{"compound": "TiPtZn", "space_group": "P-62m, #189", "method": "r²SCAN", "resistivity times mean free path along worst axis [×10⁻¹⁶ Ω m²]": 27.8, "spin polarisation of current [%]": 14}
{"compound": "URu3B2", "space_group": "P6/mmm, #191", "method": "r²SCAN", "resistivity times mean free path along worst axis [×10⁻¹⁶ Ω m²]": 19.9, "spin polarisation of current [%]": -27}
{"compound": "CaAu8Sn2", "space_group": "Immm", "method": "r²SCAN", "resistivity times mean free path along worst axis [×10⁻¹⁶ Ω m²]": 19.3}
{"compound": "La4ZnGaN", "space_group": "Cmcm, #63", "method": "r²SCAN", "resistivity times mean free path along worst axis [×10⁻¹⁶ Ω m²]": 95.2}
{"compound": "La2CuSn3", "space_group": "Fmmm, #69", "method": "r²SCAN", "resistivity times mean free path along worst axis [×10⁻¹⁶ Ω m²]": 39.6}
{"compound": "ScCoGa2", "space_group": "Pnma", "method": "r²SCAN", "resistivity times mean free path along worst axis [×10⁻¹⁶ Ω m²]": 46.3}
{"compound": "La3Mg4Pt4", "space_group": "Immm, #71", "method": "r²SCAN", "resistivity times mean free path along worst axis [×10⁻¹⁶ Ω m²]": 26.3}
{"compound": "La4ZnAl2", "space_group": "R-3m, #166", "method": "r²SCAN", "resistivity times mean free path along worst axis [×10⁻¹⁶ Ω m²]": 25.5}
{"compound": "Ca5Cu2Sn", "space_group": "I4/mcm, #140", "method": "r²SCAN", "resistivity times mean free path along worst axis [×10⁻¹⁶ Ω m²]": 52.7}
{"compound": "Ca11Pd4In9", "space_group": "Cmmm, #65", "method": "r²SCAN", "resistivity times mean free path along worst axis [×10⁻¹⁶ Ω m²]": 34.0}
{"compound": "Ni2VSn", "space_group": "C2/m, #12", "method": "r²SCAN", "resistivity times mean free path along worst axis [×10⁻¹⁶ Ω m²]": 53.4}
{"compound": "La3Rh4Sn2", "space_group": "C2/m, #12", "method": "r²SCAN", "resistivity times mean free path along worst axis [×10⁻¹⁶ Ω m²]": 44.6}
{"compound": "Hf4C2AsP", "space_group": "P-6m2, #187", "method": "r²SCAN", "resistivity times mean free path along worst axis [×10⁻¹⁶ Ω m²]": 71.5}
{"compound": "Y2MgCu3", "space_group": "P-3m1, #164", "method": "r²SCAN", "resistivity times mean free path along worst axis [×10⁻¹⁶ Ω m²]": 18.1}
{"compound": "LaMgAu4Zn2", "space_group": "R-3m", "method": "r²SCAN", "resistivity times mean free path along worst axis [×10⁻¹⁶ Ω m²]": 29.8}
{"compound": "Nb6RhC4", "space_group": "Cmcm, #63", "method": "r²SCAN", "resistivity times mean free path along worst axis [×10⁻¹⁶ Ω m²]": 37.7}
{"compound": "Y3PtAu2", "space_group": "P4/mmm, #123", "method": "r²SCAN", "resistivity times mean free path along worst axis [×10⁻¹⁶ Ω m²]": 13.8}
{"compound": "RhCuSn4", "space_group": "I41/amd, #141", "method": "r²SCAN", "resistivity times mean free path along worst axis [×10⁻¹⁶ Ω m²]": 16.2}
{"compound": "Fe5Ni4", "space_group": "I4/mmm, #139", "method": "r²SCAN", "resistivity times mean free path along worst axis [×10⁻¹⁶ Ω m²]": 10.9, "spin polarisation of current [%]": 71}
{"compound": "Sr3Pd4In7", "space_group": "C2/m", "method": "r²SCAN", "resistivity times mean free path along worst axis [×10⁻¹⁶ Ω m²]": 33.0}
{"compound": "Y2FeB6", "space_group": "Pbam, #55", "method": "r²SCAN", "resistivity times mean free path along worst axis [×10⁻¹⁶ Ω m²]": 84.7}
{"compound": "TiPd6Tl", "space_group": "P4/mmm", "method": "r²SCAN", "resistivity times mean free path along worst axis [×10⁻¹⁶ Ω m²]": 35.3}
{"compound": "Y5Ga3", "space_group": "P63/mcm, #193", "method": "r²SCAN", "resistivity times mean free path along worst axis [×10⁻¹⁶ Ω m²]": 47.3, "spin polarisation of current [%]": -4}
{"compound": "Ba2Pt6SnP", "space_group": "C2/m, #12", "method": "r²SCAN", "resistivity times mean free path along worst axis [×10⁻¹⁶ Ω m²]": 44.6}